Calculated properties

compound & system & theory & remark & mean ICOHP of the intact back bonds to W before the modification (surface W bonded to 2 O of the added atoms) [eV] & mean ICOHP of the intact back bonds to W after the modification (surface W bonded to 2 O of the added atoms) [eV] \\
\hline
tungsten (110) surface, bare before adsorption, with 10.6 × 10¹⁴ O atoms/cm² adsorbed & 0.85 nm^2 surface supercell & r²SCAN+rVV10 & from a provisional projection & -2.60 & -2.25 \\